DFT results

r2SCAN + SOC predicts that C6H10Cl2N2 (P-1, No. 2) has a valence spin splitting of 0.00 meV, a valence spin splitting coefficient α of 0.00 eV Å, a conduction spin splitting of 0.00 meV and a conduction spin splitting coefficient α of 0.00 eV Å.